Computed values

| Crystal | Space group | System | Functional | Result |
|---|---|---|---|---|
| NpTe | Fm-3m | - | DFT-HSE06 | average DOS within approximately ±0.2 eV of the Fermi level 1.646 states/eV per atom; spin polarisation near the Fermi level 80.56 %; highest spin magnetic moment among all atomic sites 3.992 Bohr magnetons |
| Fe3CoNi2 | C2/m | - | SevenNet-0 (machine-learned potential) | bulk elastic modulus 138 GPa |
| TaTiMoPd | P4mm | +4.5% shear strain between [100] and [001] | PBEsol+SOC | average DOS within approximately ±0.2 eV of the Fermi level 0.803 states/eV per atom; average electron speed at the Fermi level 3.226 10⁵ m/s |
| Hg2Mn2STe3 | Pmmm | - | MACE-MPA-0 (machine-learned potential) | enthalpy of formation -0.1 eV/atom |